DFT results

With HSEsol, we obtain for Ti2MoC3 (space group Pnma) a density of electronic states g(E) within roughly 0.4 eV on either side of the Fermi level of 0.263 states/eV per atom.
With HSEsol, we obtain for a neutral Nb vacancy in Nb2Cr3Si (space group P63/mmc) (36-atom cell) a density of electronic states g(E) within roughly 0.4 eV on either side of the Fermi level of 0.460 states/eV per atom.